DFT results

Q: What does r2SCAN+rVV10 give for BiNa$_{2}$Se$_{4}$Sm [P2/m, No. 10]?
A: The electron effective mass along b is 0.17 m_e, the electron effective mass at 14° from the a axis is 0.46 m_e and the electron effective mass along a direction 14° from the reciprocal axis c* is 0.61 m_e.

Task: estimate the DFT-r2SCAN result for CaO$_{6}$Rb$_{2}$Se$_{2}$ [R$\bar{3}$m, No. 166].
Answer: m$_{n}$* parallel to the (001) plane 1.6 m_e and electron effective mass along c 10 m_e

Task: estimate the r2SCAN+rVV10 result for CsOPaSe$_{2}$ [P2$_{1}$/m, No. 11].
Answer: electron effective mass along b 25 m_e and conduction-band effective mass at 7° from the c axis 40 m_e

Task: estimate the r2SCAN+U result for CsLuFeO3 [Cmcm].
Answer: electron effective mass along b 0.84 m_e, electron effective mass along c 0.88 m_e and effective mass of electrons along the crystallographic a axis 1.1 m_e

Q: What does DFT-r2SCAN give for Cu3P4S3Br3 [Pnma]?
A: The electron effective mass along b is 2.2 m_e, the effective mass of electrons along the crystallographic a axis is 2.7 m_e and the electron effective mass along c is 8.5 m_e.

Task: estimate the r2SCAN+rVV10 result for C$_{7}$H$_{6}$N$_{2}$O$_{2}$S [Pna2$_{1}$, No. 33].
Answer: electron effective mass along c 1.3 m_e, effective mass of electrons along the crystallographic a axis 3.7 m_e and electron effective mass along b 5.5 m_e

Task: estimate the r2SCAN+U result for KNa2UF6 [R3].
Answer: m$_{n}$* parallel to the (001) plane 0.66 m_e and electron effective mass along c 0.55 m_e

Task: estimate the r2SCAN+rVV10 result for C$_{8}$H$_{14}$O$_{6}$ [P2$_{1}$, No. 4].
Answer: effective electron mass at 6° to the [10$\bar{1}$] direction 0.94 m_e, m$_{e}$* at 24° from the (100) plane normal 1.8 m_e and electron effective mass along b 1.9 m_e

Task: estimate the DFT-r2SCAN result for YAgS2 [Pnma].
Answer: electron effective mass along b 0.54 m_e, electron effective mass along c 3.0 m_e and effective mass of electrons along the crystallographic a axis 4.2 m_e

Task: estimate the r2SCAN+U result for CaFeO$_{6}$Te [P$\bar{3}$1c, No. 163].
Answer: m$_{n}$* parallel to the (001) plane 2.1 m_e and electron effective mass along c 5.2 m_e

Task: estimate the r2SCAN+U result for Cs$_{2}$F$_{6}$RbTi [P$\bar{1}$, No. 2].
Answer: effective electron mass at 2° to the [011] direction 12 m_e, m$_{e}$* at 9° from the (100) plane normal 22 m_e and effective electron mass at 9° to the [01$\bar{1}$] direction 26 m_e

Q: What does r2SCAN+rVV10 give for Br$_{6}$CuIK$_{2}$ [I4/mmm, No. 139]?
A: The m$_{n}$* parallel to the (001) plane is 0.19 m_e and the electron effective mass along c is 2.4 m_e.

Task: estimate the r2SCAN+U result for Sr3Ta2VO9 [P-3m1].
Answer: m$_{n}$* parallel to the (001) plane 0.74 m_e and electron effective mass along c 0.93 m_e

Task: estimate the DFT-r2SCAN result for BiLu$_{3}$O$_{3}$ [C2/m, No. 12].
Answer: effective electron mass at 3° to the [101] direction 2.0 m_e, electron effective mass along b 2.8 m_e and effective electron mass at 10° to the [10$\bar{1}$] direction 16 m_e

Task: estimate the r2SCAN+rVV10 result for C$_{7}$H$_{2}$NBr$_{3}$ [P2$_{1}$/m, No. 11].
Answer: effective electron mass at 25° to the [101] direction 1.2 m_e, effective electron mass at 6° to the [10$\bar{1}$] direction 4.1 m_e and electron effective mass along b 11 m_e

Task: estimate the r2SCAN+rVV10 result for CuHgSCl [Pbam].
Answer: electron effective mass along b 0.24 m_e, effective mass of electrons along the crystallographic a axis 0.32 m_e and electron effective mass along c 0.52 m_e